DFT results

[LAK with a full core hole on r2SCAN geometries] a-InGaZnO (In:Ga:Zn = 2:1:3), O atom (of a hydroxyl; neighbours Zn at 2.06 Å (which has 4 O), In at 2.08 Å (5 O), Zn at 2.14 Å (5 O); H at 1.037 Å; 1.04 Å from the defect) at interstitial H (charge +1; as a hydroxyl; nearest metals In at 2.4 Å, Zn at 2.4 Å, Zn at 2.5 Å, Zn at 2.6 Å and Zn at 2.7 Å) (remark: such values missed their lab check; a learned potential made the glass): O K-edge NEXAFS onset shift referenced to the same atom without the defect = 1.22 eV, O K-edge XAS centroid shift vs. the same atom in the defect-free structure = 1.27 eV
[rev-vdW-DF2] the reaction Cu(hfac)(cod)* + O* → Cu(cyclo[CH2CH2CHCHCH2CHCHCH])(hfac)* + OH* on Cu(111), cod: 1,5-cyclooctadiene, hfac: hexafluoroacetylacetonate: transition-state C–H bond length for the bond being broken = 1.39 angstrom, H-O separation at the saddle point for the nascent bond = 1.24 angstrom, absolute value of the transition-state imaginary frequency, frozen slab = 1390 1/cm, net adsorbate charge at the transition state from Bader analysis = -1.10 e, ZPE(TS) − ZPE(reactant state) = -0.22 eV
[r2SCAN-D4/SMD//B3LYP-D4] W–O bond scission in WO2(OH)-OWO2OH, a molecular model of WO3, via acidic hydrolysis with H3O⁺ in water, no further explicit waters, etchant at 1 mol/L, hydrolysis (remark: this method missed its lab check; rough, as its top isn't a saddle; the metal has fewer neighbors than in many solids, so may react far more easily than its film; the metal may hold too few waters; with so few waters the barrier may be far off; ωB97M-V's barriers on metals are below measured ones; forms with a further bridge, which can be much lower, were left out): Gibbs free energy barrier at 25 °C (largest rise from the reactants or any preceding minimum) = 36.5 kJ mol⁻¹, log10 of the Eyring rate constant per bond (s⁻¹) at 25 °C and 1 M etchant = 6.4
[PBE0-D3(BJ)//ωB97X-D3(BJ)] gas-phase dissociative ionization e⁻ + GaCl2(hfac) → GaCl(hfac)⁺ + Cl + 2 e⁻, hfac: hexafluoroacetylacetonato (remark: not checked against measurements): minimum energy thermochemically required for the reaction at 0 K = 11.62 eV
[PBEsol ΔSCF on r2SCAN geometries] HZO (No. 7), W atom occupying a Hf lattice site paired with an Y atom occupying a Zr lattice site, polar orthorhombic phase, Hf and Zr in alternate (001) planes, charge +1, atom: O with 1 W at 1.90 Å, 1 Y at 2.22 Å and 1 Zr at 2.23 Å, 1.9 Å from the defect (remark: such values missed their lab check): O 1s BE shift referenced to the same crystallographic site in the pristine host = 0.58 eV, O 1s core-level binding energy shift relative to the average over O sites in the perfect crystal = 0.36 eV
[HSE06 on r2SCAN geometries] a-InGaZnO (In:Ga:Zn = 1:1:4), O atom (bonded to 2 In and 2 Zn; 3.87 Å from the defect) at interstitial H (charge -1; as H on metal; nearest metals In at 1.8 Å, In at 2.1 Å, Zn at 2.2 Å, Zn at 2.4 Å and Zn at 3.2 Å) (remark: such values missed their lab check; a learned potential made the glass; usually not the lowest form at this charge): C_Q(¹⁷O) = 3.05 MHz
[DFT (PBEsol)] Si(100)-(2×1), with one H on each dimer atom, band of the C-C stretch of CH bonded to two C (mixed with the bend of CH bonded to two C; the highest in wavenumber of 4 such; 2 modes per cell) at the reacting site after the step Si-H* + SiPh(OMe)3 → Si-SiPh(OMe)2* + MeOH, 1.2 nm² cell (remark: not checked against measurements; the product may have lower forms): per-cell infrared absorption intensity for light polarized normal to the surface = 0.5 km/mol
[r2SCAN molecular dynamics] monolayer MoS2 decorated with H at 1.4 per nm², recoil ejection of SH from the surface, kick along the outward normal to the group SH as a whole, which has 3 S-Mo bonds to the surface and whose S lies 1.06 Å below the highest atom, 1.40 nm² cell at 0 K, one trajectory after a recoil of 3.371 eV: perpendicular kinetic energy E⊥ of SH at 13.64 fs = 2.46 eV, perpendicular kinetic energy E⊥ of SH at 26.84 fs = 1.57 eV, perpendicular kinetic energy E⊥ of SH at 46.64 fs = 0.88 eV, perpendicular kinetic energy E⊥ of SH at 71.46 fs = 0.48 eV, perpendicular kinetic energy E⊥ of SH at 106.66 fs = 0.28 eV
[hybrid DFT (HSE06)] O-deficient site (V_O) with added Cl close to the a-HfO2/a-SiO2 interface, 2.7 Å into the amorphous HfO2 from interface 1 (remark: one site in one model; shallow levels aren't counted): stable charge state at the VBM of amorphous HfO2 = 3 e, stable charge state at the CBM of amorphous HfO2 = -3 e
[HSE06+D3(BJ)] O vacancy near the a-HfO2/monolayer-MoS2 interface, 5.0 Å into the amorphous HfO2 from interface 2, at a site bonded to 3 Hf (remark: one site in one model; this method missed its lab check): a_iso (177Hf, atom with the most spin, q = +1) = 182.2 MHz
[r2SCAN+rVV10] α-cristobalite SiO2(101) with 4.9 single silanols per nm², band of the symmetric C-H stretch of CH2 bonded to C and O (the lower in wavenumber of 2 such; one mode per cell) at the reacting site after the step O-HfCl3* + glycol → O-HfCl2(OCH2CH2OH)* + HCl (earlier: HfCl4 binds at O-H and loses Cl as HCl), 1.6 nm² cell (remark: the product may have lower forms): ⟨d⟩ of the stretching bonds = 1.098 angstrom, longitudinal Cartesian force constant between the bonded atoms = 28.6 eV/Å²
[PBEsol on r2SCAN geometries] titanium disilicide (No. 63), vacancy-mediated Ta diffusion, on Ti's site, paired with a vacancy of Ti, axes a < c < b (remark: the same calculation in r2SCAN missed its lab check; an upper bound): extrinsic diffusion activation energy (fixed vacancy concentration) = 5.53 eV